Simulation summary

Crystal	Space group	Case	Theory	Remark	Result
C1 Cr2 Ga2 Y1	P4/mmm, No. 123	-	DFT-LDA	-	DOS near E$_{F}$ (about ±0.2 eV) 0.664 states/eV per atom; largest single-site spin moment (m$_{max}$) 0.000 μB
Ag4 V3	P6/mmm, No. 191	-	HISS	-	DOS near E$_{F}$ (about ±0.2 eV) 0.330 states/eV per atom
Mo2 Te6 Ti1	C2/m, No. 12	in the Zr$_{2}$TiTe$_{6}$ lattice	rev-vdW-DF2	-	DOS near E$_{F}$ (about ±0.2 eV) 0.605 states/eV per atom
Pd1 Rh2 Si2	P4/mbm, No. 127	-	TM	-	DOS near E$_{F}$ (about ±0.2 eV) 0.398 states/eV per atom
Ge2 Si3 Sn1	P3m1, No. 156	uniaxial ε_[0001] = -2.4%, ε$_{⊥}$ = 0	PBEsol+SOC	-	DOS near E$_{F}$ (about ±0.2 eV) 0.085 states/eV per atom
MgSn	P-6m2	-	MS2	-	DOS near E$_{F}$ (about ±0.2 eV) 0.448 states/eV per atom
fcc Cu	-	-	HSE06 hybrid DFT	-	DOS near E$_{F}$ (about ±0.2 eV) 0.223 states/eV per atom; avg. Fermi velocity v$_{F}$ 14.84 10⁵ m/s
Be5Pd	F-43m	-	TPSS	-	DOS near E$_{F}$ (about ±0.2 eV) 0.150 states/eV per atom
Au1 Ir1 Mn1 Pt1	Pmmm, No. 47	-	HSE06 hybrid DFT	not the ground state	DOS near E$_{F}$ (about ±0.2 eV) 0.469 states/eV per atom; spin polarisation in the vicinity of the Fermi level -17.00 %; Hill-averaged shear modulus G$_{H}$ 83.17 GPa; Hill-averaged Young's modulus 219.4 GPa; largest single-site spin moment (m$_{max}$) 4.349 μB; Hill-averaged Poisson ratio 0.319
In5 N4 P1	R3m, No. 160	under uniaxial strain of -1.5% in the [0001] direction	r2SCAN meta-GGA	-	DOS near E$_{F}$ (about ±0.2 eV) 0.066 states/eV per atom; ΔE vs. the undeformed cell 2.237 meV/atom; stress along the uniaxial loading direction (positive for tension) -2.672 GPa
Al1 N1 Y3	Pm-3m, No. 221	-0.8% biaxial strain parallel to (111)	r2SCAN+rVV10	-	DOS near E$_{F}$ (about ±0.2 eV) 0.388 states/eV per atom; ΔE vs. the undeformed cell 1.858 meV/atom; average in-plane stress (σ$_{xx}$ + σ$_{yy}$)/2 (tensile > 0) -1.751 GPa
In2 Mg6 Pt1	P-62m, No. 189	-	GGA-PBEsol	doubtful	DOS near E$_{F}$ (about ±0.2 eV) 0.328 states/eV per atom